At the ωB97X-D3(BJ) level, gaseous MoCl5(NiPr2)⁻ (doublet, anion of: pentachloro(diisopropylamido)molybdenum) shows a Mo partial atomic charge (Hirshfeld) of 0.64 e, a least positive Hirshfeld partial charge among the chlorine atoms of -0.39 e, a maximum Cl partial atomic charge (Hirshfeld) of -0.27 e, a Hirshfeld charge on the diisopropylamido ligand of -0.19 e, a Hirshfeld spin on Mo of 1.01 and a minimum Hirshfeld spin population on any Cl atom of 0.03.